Calculated properties

| compound | symmetry | case | theory | remark | result |
|---|---|---|---|---|---|
| Zr3Cr8Al | P3m1 | W substituting for Zr (next to 12 Cr and 4 Zr), 1 in 9 | PET-OMAD-S (machine-learned potential) | - | substitutional energy 0.27 eV |
| YFePdSi2 | I-4m2 | (100) surface, 9.9 Å film | HISS | doubtful: it includes the strain energy of another functional's geometry | surface energy per unit area 0.82 J m⁻² |
| cadmium oxide | P63/mmc, No. 194 | (0001) facet, 11.8 Å thick film | HSE06 hybrid DFT | - | mean NN distance 2.227 Å; film thickness measured between the outermost atomic centers 9.517 Å; minimum interatomic distance 2.227 Å |
| Nb2Mo3S7Se3 | - | 2D sheet | DFT-LDA | doubtful | ionisation energy 6.01 eV |